Simulation summary

crystal, symmetry, case, method, remark, result
gas-phase reaction As(NMe2)3 + NH3 → As(NH2)(NMe2)2 + HNMe2, -, -, PBE0-D3(BJ), not checked against measurements; the barrier from the reactants' complex may be much higher, "single-step enthalpy barrier at 298 K from separated reactants 121.6 kJ/mol; activation entropy ΔS‡ at 298 K and 1 bar, elementary step, referenced to the isolated reactants -160 J/(mol K)"
"cleavage of hydrogen from surface-bound CH2OH, with HCHO and H both staying adsorbed, on θ-CuAl2(001) terminated by aluminum", -, -, rev-vdW-DF2, -, "O-H bond length in the transition state (breaking bond) 1.29 angstrom; imaginary frequency of the transition state (magnitude, rigid slab) 1241 cm^-1; net QTAIM charge on the adsorbate in the transition state -1.54 e; zero-point vibrational energy correction to the forward reaction barrier -0.17 eV"
"Si(OEt)4 adsorbed on bare cubic TaN(100), distorted", -, "molecular adsorption, coverage 0.65 nm⁻²", vdW-DF2, "the same calculation in r2SCAN+rVV10 missed its lab check; the thin slab distorts; the surface is metastable, as it has a lower form", adsorption energy (negative if bound) -2.44 eV
alpha-quartz silica, "P3_221, trigonal", "nitrogen replacing oxygen adjacent to a copper interstitial (N_{O}–Cu_{i}), C1-symmetric defect with net charge +2", HSE06 at r2SCAN's lattice, -, mean N–Si distance (defect N to 2 Si neighbours) 1.762 angstrom
the gas-phase oxidative addition W(CO)5 + CH4 → WH(CH3)(CO)5, -, -, transition-state theory with Eckart tunneling on CCSD(T)//ωB97X-D3(BJ), "the same calculation in ωB97M-V missed its lab check on rates; may be far slower at low pressure; its basis overbinds saddles with such heavy atoms, so the barrier is probably too low", "log10 rate constant (cm3 molecule-1 s-1, 100 °C, high-P limit) -21.8; log10 rate constant (cm3 molecule-1 s-1, 200 °C, high-P limit) -19.7; log10 rate constant (cm3 molecule-1 s-1, 300 °C, high-P limit) -18.3; log10 rate constant (cm3 molecule-1 s-1, 400 °C, high-P limit) -17.3"
CoCp(CO)2 adsorbed on bare Ir(111), -, "coverage 0.98 per nm², intact", rev-vdW-DF2, "the same calculation in r2SCAN+rVV10 missed its lab check; partly dissociated, with a bond stretched by over 18%; at best metastable, as a reacted form is lower in r2SCAN+rVV10", adsorption energy (negative if bound) -2.45 eV
H-passivated Ge(100)-2×1 surface made up of H–Ge–Ge–H dimers, -, "band of the antisymmetric C-H stretch of CH3 bonded to Si (6 modes per cell) at the reacting site after the step Ge-H* + SiMe3(NMe2) → Ge-SiMe3* + HNMe2, lateral cell size 1.3 nm²", DFT-PBEsol, not checked against measurements; the product may have lower forms, infrared band strength per cell for out-of-plane polarisation 6.1 km/mol
"amorphous multicomponent oxide with In, Ga and Zn cations in a mole ratio of 1:2:1", -, "O atom (bonded to 1 In and 2 Ga; 3.59 Å from the defect) at an O vacancy (charge +2; the missing O was bonded to 1 In and 2 Ga; nearest metals Ga at 2.0 Å, In at 2.4 Å, Ga at 2.6 Å, Zn at 2.6 Å and In at 3.2 Å)", DFT-r2SCAN, "not checked against measurements; a learned potential made the glass; includes a lasting rearrangement of the glass; without the cell's charged background, about 0.2 eV higher per unit of positive charge; with the core hole its sign may differ", "O 1s binding energy shift in the initial-state approximation, relative to the O mean in the pristine film 0.51 eV; ΔE_B(O 1s, initial state) with respect to the same site in the defect-free cell 0.30 eV"
amorphous HfO2 with 6.7 OH per 100 Å² of surface, -, "reaction O-[C4H12NSi]* + Hf(MeCp)2Me2 → O-Hf(MeCp)2Me* + [C4H12NSi]Me (Hf(MeCp)2Me2 = dimethylbis(methylcyclopentadienyl)hafnium) at a full inhibitor layer of bis(dimethylamino)dimethylsilane (bound by SiMe2(NMe2)2 + H* → SiC4H12N* + C2H7N; 1.7 per nm²), less one molecule per cell,, lateral cell area: 1.19 nm²", HSE06-D3(BJ)//r2SCAN+rVV10, not checked against measurements; an unconfirmed saddle; one patch of a glass that a learned potential made; other bonds change too, ΔE_TS (vs. separated reactants) 1.52 eV; ΔE‡ (from the adsorbed state) 3.14 eV
dysprosium-doped TiO2 anatase (2 Dy in place of titanium and 1 vacant oxygen site in 8 formula units), -, "most stable configuration found, fully relaxed cell, P1 symmetry", r2SCAN+rVV10, not checked against measurements; the anatase cell is probably only metastable; the anatase cell is partly reconstructed, "length of the shortest cell axis 3.589 angstrom; middle value of the three lattice constants 3.762 angstrom; max(a, b, c) 10.633 angstrom; V_f.u. 35.74 Å3; maximum atomic displacement from ideal positions 1.55 angstrom"
polar orthorhombic (Pca21) Hf0.5Zr0.5O2 with Si on 6.25% of the cation sites, -, "(001) film at -3% biaxial strain, one quasi-random Hf15Zr15Si2O64 cell, uniform polarization reversal with the polar and spacer layers swapping roles", r2SCAN+rVV10, not checked against measurements, "energy barrier for polarization reversal 70.3 meV per formula unit; energy of the switched state relative to the initial state, with the dopant sites unchanged 3.0 meV per formula unit; switched charge density along c divided by two (P_s) 56.4 μC/cm2"
CoIn3, P42/mnm, r2SCAN structure, r2SCAN+SOC, -, ballistic conductance per unit area across the (001) plane 0.197 ×10¹⁵ S/m²; ballistic conductance per unit area across the (100) plane 0.173 ×10¹⁵ S/m²; ballistic conductance per unit area across the (110) plane 0.165 ×10¹⁵ S/m²; ballistic conductance per unit area across the (101) plane 0.178 ×10¹⁵ S/m²; ballistic conductance per unit area across the (111) plane 0.177 ×10¹⁵ S/m²
monoclinic ZrO2(-111) ALD starting surface with 4.5 bridging hydroxyls (OH) per nm², -, "reaction (O)2Zr(NMe2)2* + H2O → (O)2Zr(NMe2)(OH)* + HNMe2 (co-reactant's ligand exchange; following O-H* + Zr(NMe2)4 → O-Zr(NMe2)3* + HNMe2 and then O-H* + O-Zr(NMe2)3* → (O)2Zr(NMe2)2* + HNMe2; the grafted Zr is bonded to four O of the surface), 1.33 nm² slab cell", r2SCAN+rVV10, the saddle covers only a later part of the step, "ZPE(TS) − ZPE(initial state of the path) -0.10 eV; zero-point correction to E_TS, with the separated reactants as the zero of energy -0.01 eV"
clean (0001) surface of ruthenium, -, "HfCl4 adsorbed on a full inhibitor layer of ethanethiol (bound by EtSH → C2H5S* + ½ H2; 6.3 per nm²), less one molecule per cell,, lateral cell area: 1.57 nm²", rev-vdW-DF2//r2SCAN+rVV10, not checked against measurements, "adsorption energy of the intact molecule, negative when bound -0.20 eV"
diamond cubic silicon, "Fd-3m, cubic", "manganese on a lattice site (MnSi), charge -1, spin 2, about Cs symmetry, nucleus: Si with 4 Si at 2.33 to 2.36 Å, 3.89 Å from the atom with the most spin, mean of 2 alike", DD-PBE0 on HSE06 geometries, may be spin-contaminated; the isotropic part lacks core polarization, ²⁹Si isotropic hyperfine coupling constant -6.00 MHz; A_dip(²⁹Si) (A∥ = A_iso + 2A_dip) -0.58 MHz
"AlN(0001), with three F for every four top Al atoms", -, surface N atom (bonded to 4 Al; 2.2 Å below the surface's top heavy atom; one of 7 alike), HSE06 ΔSCF on r2SCAN+rVV10 geometries, "its lab check passed, but had no case like this; the slab has an unscreened polarization field; the slab's own field lowers the top's lines by roughly 0.55 eV against the substrate's", XPS chemical shift of N 1s from the substrate component 0.07 eV
SrPd3O4, Pm-3n, r2SCAN structure, DFT-PBEsol, "it has a gap, or nearly one, in some functional, so may be no metal", ballistic conductance per unit area across the (001) plane 0.0801 ×10¹⁵ S/m²; ballistic conductance per unit area across the (110) plane 0.0819 ×10¹⁵ S/m²; ballistic conductance per unit area across the (111) plane 0.0821 ×10¹⁵ S/m²
tetragonal P42/nmc Hf0.5Zr0.5O2 with Ba substituting 3.12% of the cation sites and charge-compensating vacancies on 1.56% of the O sites, -, "epitaxial constraint: polar phase (111), biaxial strain +1%, orientation of lowest energy for this phase, 1 SQS, Zr16Hf15BaO63", r2SCAN+rVV10, "this method missed its lab check; the tetragonal cell is distorted, and is tetragonal only on average", "orientationally averaged static dielectric constant, clamped cell 33.5; zero-frequency out-of-plane permittivity, strain-clamped, with the fourfold axis roughly 55° from the film normal 32.8; smallest principal static relative permittivity, strain-clamped 27.3; middle principal static relative permittivity at fixed strain 30.5; greatest principal value of the static relative permittivity tensor at zero strain change 42.6"
pristine copper (111) substrate, -, "I atom (bonded to 3 Cu of the surface) of reacted HI (split into I (on Cu) and H (on Cu)), adsorbate coverage of 1.14 per nm²", r2SCAN ΔSCF on r2SCAN+rVV10 geometries, "its lab check passed, but had no case like this; other products may be lower", iodine 3d5/2 electron binding energy below the Fermi level after calibration against a single experimental peak 619.41 eV
M-phase (P21/c) Hf0.5Zr0.5O2 (110) film with 8 layers of metal ions and vacuum on both sides, -, "Hf/Zr alternating plane by plane, after adsorption of 2 H2O per side per 38 Å² cell", one-shot HSE06 on r2SCAN+rVV10 orbitals and geometries, the same calculation in r2SCAN+rVV10 missed its lab check, "specific surface energy (mean of both faces, relative to the crystal and free H2O at 0 K) 0.18 J m-2; energy of adsorption on the initially bare film, per H2O (negative when energetically favoured) -1.511 eV"
orthorhombic Pca2_1 ZrO2:Al (6.25% of cation sites) with compensating vacancies on 1.56% and additional uncompensated vacancies on 1.56% of the O sites, -, "fully relaxed, one Zr30Al2O62 SQS, uniform shift-across (SA) switching path through Pbcm, O passing through the cation planes", DFT (LDA), the same calculation in r2SCAN+rVV10 missed its lab check; real films switch at far lower fields, "theoretical intrinsic coercivity from the steepest slope of the polarization-reversal path, forward 15.9 MV/cm; intrinsic coercive field for backward switching, from the steepest slope of the energy path 13.3 MV/cm"
gas-phase reaction CdF2 → CdF + F, -, -, a collision-limit estimate on CCSD(T)//PBE0-D3(BJ), not checked against measurements, "upper-bound log10 k(p→∞) at 200 °C, with k in s⁻¹ -29.9; upper-bound log10 k(p→∞) at 300 °C, with k in s⁻¹ -21.7; upper-bound log10 k(p→∞) at 400 °C, with k in s⁻¹ -16.0"
O_i in amorphous InGaZnO4 with a low mass density of 5.53 g/cm³, -, "at a site where it rests at charge 0 as a peroxide ion, with O bonded to Zn at 2.06 Å, Ga at 2.23 Å, In at 2.43 Å, and O bonded to Zn at 2.03 Å, In at 2.19 Å", DFT-HSE06, "a learned potential made the glass; not checked against measurements, and a related check on crystals missed; a single hole may be bound too weakly; one site in one model", (-/0) level's depth below the conduction band minimum 0.90 eV; (2-/-) level's depth below the conduction band minimum 0.92 eV; (-/0) level relative to the valence band maximum 1.77 eV; (2-/-) level relative to the valence band maximum 1.75 eV
"N/GaN(10-10) (single adatom, bare surface)", -, -, transition-state theory on PBEsol with r2SCAN+rVV10's prefactor, "the same calculation in r2SCAN+rVV10 missed its lab check on barriers; the adatom is metastable, as it's lower once it enters or rearranges the surface", hopping rate per path in the easiest direction at 25 °C 2.5e-25 s⁻¹; hopping rate per path in the easiest direction at 100 °C 1.1e-17 s⁻¹; hopping rate per path in the easiest direction at 250 °C 5.5e-09 s⁻¹; hopping rate per path in the easiest direction at 400 °C 0.00038 s⁻¹
Al2O3 glass, -, "reaction Al-O + H2 → Al-H + H-O of one molecule with one Al-O bond, single reaction site chosen for low E_TS and low E_product, 1.83 Å bond, first shell of attacked Al: 5 O, of leaving O: 3 Al, θ at O = 118° and 148° relative to the bond", transition-state theory on r2SCAN+rVV10, not checked against measurements; a learned potential made the glass; other bonds change too; no tunnelling or back reaction, log10(A/s⁻¹) at 25 °C (ZPE term included in A) 12.8; log10(A/s⁻¹) at 400 °C (ZPE term included in A) 12.6; log10(A/s⁻¹) at 900 °C (ZPE term included in A) 12.4
wurtzite Al0.75Sc0.25N doped with 8.33% La on the cation sites, -, "(0001) film, equibiaxial strain -1%, one SQS realization, cell contents Al32Sc12La4N48", r2SCAN+rVV10, -, "V/N_cation 23.65 Å3; c/a ratio 1.578; average internal parameter u 0.3887; σ_in-plane, mean (+ tensile, − compressive) -3.0 GPa"
CH3NH2 adsorbate on the Si termination of HfSi(210) (axis convention b < c < a), -, -, optB88-vdW//rev-vdW-DF2, the same calculation in rev-vdW-DF2 missed its lab check on binding energies, "harmonic ΔG_ads at 200 °C, 10 Pa -0.28 eV; harmonic ΔG_ads at 300 °C, 10 Pa -0.04 eV; harmonic ΔG_ads at 400 °C, 10 Pa 0.19 eV"
beta-gallium oxide, -, "fluorine replacing oxygen adjacent to magnesium replacing gallium (FO–MgGa), charge-state-specific ground-state geometry", DD-r2SCAN, not checked against measurements, (0/+) level relative to the valence band maximum 1.25 eV; pressure coefficient of ε(+1/0) − E_V -9 meV/GPa; pressure coefficient of the energy separation from the (+1/0) level up to the CBM 53 meV/GPa
reaction Ti(NH2)3(g) + e⁻ → Ti(NH2)2(g) + NH2⁻(g), -, -, B2GP-PLYP-D3(BJ)//ωB97X-D3(BJ), not checked against measurements, minimum energy thermochemically required for the reaction at 0 K 3.44 eV
Cs5Hg19, I4/m, r2SCAN structure, r2SCAN + Boltzmann transport with a constant mean free path, this method missed its lab check, "ordinary Hall effect (OHE) coefficient in a weak a-axis magnetic field at 295 K (negative for electrons) -31.7 ×10⁻¹⁰ m³/C; low-field ordinary Hall coefficient R_H at 295 K for B ∥ c -16.9 ×10⁻¹⁰ m³/C; ordinary ⟨R_H⟩ (295 K, B → 0, orientation average) -26.8 ×10⁻¹⁰ m³/C"
rhodium aluminide, "Pm-3m, cubic", "B at a vacancy trap on the Al sublattice, B with 4 Rh and 1 Al neighbors, incl. vacancy formation, μ_B from B2H6 with H2 released, μ_Al from pure Al", DFT-r2SCAN, not checked against measurements, energy of solution ΔE_sol (ZPE not included) 3.37 eV; E_sol (with ZPE) 3.00 eV
molybdenum, "Im-3m, cubic", Ru substituting for Mo at the unstable stacking fault for 1/2[11-1] slip on (112), RPBE on r2SCAN geometries, not checked against measurements, "ΔE_seg (site adjacent to the fault plane, nearest position, negative = segregation favored) -0.652 eV"